Simulation summary

[DFT (r2SCAN)] α-Al2O3, point defect Zn(Al): donor level (0/+) above Ev = 0.24 eV, acceptor level (−/0) above Ev = 0.76 eV
[r2SCAN+rVV10 with HSE06 band edges] monoclinic lanthanum gallium telluride (LaGaTe2) [No. 11], point defect As(Te), 2e position (0.72, 0.25, 0.93), grown under conditions most conducive to this defect (remark: further charges may be stable): ΔEf(q = +1) with the Fermi energy at the VBM = 1.10 eV, ΔEf(q = 0) with the Fermi energy at the VBM = 1.25 eV, ΔEf(q = -1) with the Fermi energy at the VBM = 1.37 eV
[hybrid DFT (HSE06)] monoclinic Ba2InSn intermetallic [No. 11], (100) face, top layer In, then Ba, from the bulk band edges: valence band maximum below the vacuum level = 3.14 eV
[r2SCAN with HSE06 band edges] orthorhombic Mg2ZnSe2S [No. 36], point defect Li(Zn) (remark: further charges may be stable): zero-phonon line for electron capture in charge state 0 = 2.67 eV, Franck-Condon shift dFC for capture of an electron by a center of charge 0 = 0.69 eV, mean phonon energy Eph for capture of an electron by the 0 charge state = 30 meV, lower bound on the Huang–Rhys factor S for electron capture in charge state 0 = 23.1, classical energy barrier to non-radiative electron capture by the defect in charge state 0 = 1.44 eV, vertical emission energy for radiative electron capture by the 0 state = 1.99 eV
[r2SCAN+rVV10] PbCl2-type BaBrCl(101) slab, top layer Br, then Ba: energy of occupied surface states above the valence band maximum = 0.68 eV, half the trace of the surface stress tensor (tensile positive) = 0.1 N/m
[r2SCAN with HSE06 band edges] arsenopyrite FeAsS, point defect O(S), at the defect's most favorable μ limit: ΔHf (EF = E_VBM + Eg/2) = 2.05 eV
[DFT (r2SCAN)] orthorhombic niobium vanadium boride (NbV2B4) [No. 71], (011) face, top layer a half-occupied layer of Nb, then V: Δz of surface Nb (positive away from the slab center) = -0.09 Å
[DFT (r2SCAN)] trigonal titanium vanadium indium carbide (TiVInC) [No. 164], (10-10) face, top layer In (out of TiVIn), then TiV (out of TiVIn) and 2 C: half the trace of the surface stress tensor (tensile positive) = 1.4 N/m
[DFT (r2SCAN)] tetragonal barium palladium phosphide (BaPd2P2) [No. 123], (100) face, top layer a half-occupied layer of PdP2, then BaPd: Δz of surface Pd (positive away from the slab center) = 0.12 Å, Δz of surface P (positive away from the slab center) = -0.17 Å
[r2SCAN with HSE06 band edges] okayamalite (Ca2SiB2O7), point defect V(Si), at the defect's most favorable μ limit (remark: further charges may be stable): ΔEf(q = +2) with the Fermi energy at the VBM = 2.62 eV, ΔEf(q = +1) with the Fermi energy at the VBM = 3.91 eV, ΔEf(q = 0) with the Fermi energy at the VBM = 5.84 eV, ΔEf(q = -1) with the Fermi energy at the VBM = 8.27 eV, ΔEf(q = -2) with the Fermi energy at the VBM = 10.96 eV, ΔEf(q = -3) with the Fermi energy at the VBM = 14.79 eV
[DFT (r2SCAN)] hexagonal Sc3AuGa5 intermetallic [No. 189], (10-10) face, top layer a half-occupied layer of ScAuGa, then Ga: vacuum work function = 4.07 eV
[DFT (r2SCAN)] orthorhombic La2NiRhZn4 intermetallic [No. 38], (001) face, top layer a half-occupied layer of La, then 2 Zn and Ni: vacuum work function = 2.85 eV
[r2SCAN with HSE06 band edges] B1 YN, point defect Y(i), at the defect's most favorable μ limit (remark: further charges may be stable): ΔHf (EF = E_VBM + Eg/2) = 4.89 eV
[DFT (r2SCAN)] 2H-WS2, Ta(W)-V(W) complex: double acceptor level (2−/−) above Ev = 0.52 eV
[hybrid DFT (HSE06)] hexagonal BN, Mg(B)-N(B) complex (remark: Mg_B–N_B(-2) has rearranged away from the named sites; some electrons of Mg_B–N_B(-2) may be the host's own; the host may rearrange around Mg_B–N_B(-2); the host may rearrange around N_B(-1)): binding energy Eb (EF at the CBM, isolated defects minus complex) = 0.69 eV
[DFT (r2SCAN)] Pd2MnIn [Fm-3m], (100) surface, ending in half a plane of MnIn over 2 Pd: γ_surf = 1.60 J/m²